Calculated properties

rev-vdW-DF2 predicts that rock-salt cesium hydride (space group Fm-3m, no. 225) has an orientation-averaged shear modulus G of 7.35 GPa, a tensile modulus (isotropic) of 17.7 GPa, a ν (polycrystalline) of 0.207, an elastic stiffness constant C11 of 27.0 GPa, an elastic stiffness constant C12 of 1.7 GPa and an elastic stiffness constant C13 of 1.7 GPa.